Computed values

Heusler TaCo₂Al, Co-site Zn, on 1 of 16 sublattice sites / r2SCAN+rVV10 (remark: doubtful: it includes the strain energy of another functional's geometry) / substitution energy 1.40 eV
Pt2Ni2Cu2Al9 in P-3m1, neutral Al vacancy (next to 6 Al, 4 Cu and 1 Pt), 45-atom cell, from the pure elements / r2SCAN / defect formation energy 1.65 eV
PrTlTe2 in R-3m, (11-20) surface, 4.5 Å film / PBEsol / surface energy 0.44 J/m²
Sr2ScO3F in P4/nmm, (100) surface, 4.0 Å film / r2SCAN+D3(BJ)-ATM / ionization potential 4.88 eV
orthorhombic NbTaW₇ in Fmm2, No. 42 / r2SCAN / volume 16.3 Å³ per atom
monoclinic K₂HgCl₄ in C2/m, No. 12, (001) slab, 20.6 Å thick film / SCAN+rVV10 / electron affinity 3.18 eV
rhombohedral Cd₅Zn₂Se₃Te₄ in R3m, No. 160, neutral Cd vacancy (site 1 of 5), vs. pure elements, 42 atoms/cell / AM05 (remark: doubtful: it includes the strain energy of another functional's geometry) / defect formation energy 3.21 eV
MgZn2-type UNi₂ / PBEsol (remark: doubtful) / density of states within about 0.4 eV of the Fermi level 1.783 states/eV per atom